DFT results

LAK on r2SCAN geometries gives an O atom (bonded to 2 In and 1 Zn; 3.07 Å from the defect) at an O vacancy (charge 0; the missing O was bonded to 1 Ga and 2 Zn; nearest metals Ga at 1.6 Å, Zn at 1.7 Å, Zn at 1.7 Å, Zn at 3.0 Å and Zn at 3.2 Å) in amorphous phase of In-Ga-Zn-O with 5:1:3 cation stoichiometry (remark: such values missed their lab check; a learned potential made the glass) a quadrupole coupling C_Q of ¹⁷O of 5.35 MHz.